Computed values

r2SCAN+rVV10 gives CuAu-ordered In0.5Ga0.5Sb (space group P-4m2, tetragonal) a K/G of 1.84, a longitudinal sound velocity of 3.91 km s⁻¹, a S-wave velocity VS of 2.20 km s⁻¹, an average sound velocity of 2.44 km s⁻¹, a Debye characteristic temperature of 230 K and a glass limit of κ_lat of 0.46 W/m·K.
DFT (r2SCAN) gives InS4SnZn (space group Imma, orthorhombic) an E_f of -0.64 eV atom⁻¹.
DFT (r2SCAN) gives GaPtZr2 (space group P21/m, monoclinic) a real part ε1 of the complex permittivity for 633 nm light of -0.87 and an imaginary dielectric function ε2(633 nm) of 18.
DFT (r2SCAN) gives Sc2IrPd (space group Fm-3m) (remark: metallic, and in good metals electrons carry most of the heat) a K/G of 3.07, a longitudinal sound velocity of 4.77 km s⁻¹, a S-wave velocity VS of 2.28 km s⁻¹, an average sound velocity of 2.56 km s⁻¹, a Debye characteristic temperature of 295 K and a glass limit of κ_lat of 0.78 W/m·K.
DFT (r2SCAN) predicts that La2Pt3Si4Sn (space group P-4m2, tetragonal) has an interband ε2 at 0.5 eV of 65, an interband ε2 at 0.75 eV of 24, an interband ε2 at 1 eV of 19, an interband ε2 at 1.25 eV of 20, an interband ε2 at 1.5 eV of 20 and an interband ε2 at 2 eV of 17.
DFT (r2SCAN) predicts that MgPt2Ti (space group P4/mmm, tetragonal) has a R(450 nm) of 50 %, a R(550 nm) of 57 %, a R(633 nm) of 63 % and a R(650 nm) of 64 %.
DFT (r2SCAN) gives Ir2Mg8Sn (space group Immm, orthorhombic) a R(450 nm) of 58 %, a R(550 nm) of 54 %, a R(633 nm) of 56 % and a R(650 nm) of 57 %.
DFT (r2SCAN) gives NbS (space group I41md) a ħω_p (intraband, unscreened) of 4.90 eV, a lowest unscreened intraband plasma energy over electric-field directions of 3.86 eV, an energy of the lowest-lying plasmon of 22.01 eV, a fraction of incident sunlight absorbed by an opaque specimen of 42 %, a luminous transmittance of a 10 nm thick film of 22 % and a hyperbolic window width of 0.00 eV.